Simulation summary

DFT-PBEsol run on rhombohedral In3Co4Mn [R-3m], +1.5% equibiaxial strain in (0001) finished: strain along the (0001) plane normal = -0.899 %
AK13 run on CdHg7S6Se2 [P3m1] finished: hole eff. mass (directional harmonic avg.) = 0.219 m_0
SevenNet-l3i5 (machine-learned potential) run on rhombohedral Zr8SiC3 [R-3m] finished: elastic constant C44 = 25.14 GPa, Poisson's ratio (Hill) = 0.325, longitudinal wave speed cL in a polycrystal = 5.215 km s⁻¹, transverse wave speed cT in a polycrystalline solid = 2.655 km s⁻¹, Debye temperature from elastic constants = 329.7 K
PET-OMat-S (machine-learned potential) run on orthorhombic Pt3Ag2IrMo2 [Pmm2] finished: formation energy from the elements = 0.02 eV per atom
EAM (force field) run on orthorhombic NiPtCo2 [Amm2] (remark: without LO-TO splitting) finished: maximum zone-center phonon frequency (no LO-TO splitting) = 299 cm⁻¹
r2SCAN+D3(BJ) run on CO2-III [Cmce], under an applied pressure of 4 GPa finished: electron effective mass m* = 1.24 m_0
SevenNet-0 (machine-learned potential) run on hexagonal Ni5Co [P-62m] finished: VRH shear modulus G = 83.21 GPa, VRH Young's modulus = 221.8 GPa, elastic constant C11 = 343.3 GPa, elastic constant C12 = 182.5 GPa, elastic constant C13 = 136.1 GPa, elastic constant C33 = 391.8 GPa
DFT-PBEsol run on orthorhombic Ni5Mn3 [Cmmm], +2% axial strain along [010] at fixed cross-section finished: mean nearest-neighbour (NN) spacing = 2.460 Å, shortest Ni nearest-neighbour distance = 2.419 Å, maximum distance from Ni to its first-shell neighbors = 2.630 Å